Calculated properties

Crystal, Space group, Theory, Remark, Magnetic moment [μB/atom]
Cs2 O4 W1, "Fddd, orthorhombic", r2SCAN+rVV10, -, 0.00
C2 Mo2 Ti1, "Cmc21, orthorhombic", DFT (PBEsol), -, 0.00
La1 Lu3 S4, "I4/mmm, tetragonal", r2SCAN meta-GGA, -, 0.00
Cs7Co7O16, P-4, r2SCAN+U, -, 0.27
O3 Sc2, "C2/c, monoclinic", DFT (PBE), -, 0.00
Ga2 Nb1, "Cmmm, orthorhombic", r2SCAN meta-GGA, -, 0.00
Ba2PbSe4, P21/m, r2SCAN meta-GGA, -, 0.00
As2 Fe1 Rb1 Zn1, "I-4m2, tetragonal", r2SCANh, -, 0.00
β-LiAsSe2, -, r2SCAN+rVV10, -, 0.00
Br1 Cl1 Ho2 O2, "Pmma, orthorhombic", DFT (PBE), 4f moments left out, 0.00
Mg1 Mo1 O4, "Amm2, orthorhombic", HSE06 hybrid DFT, -, 0.00
Ba1 Co1 In4 Mg1, "P4/mmm, tetragonal", r2SCAN meta-GGA, -, 0.00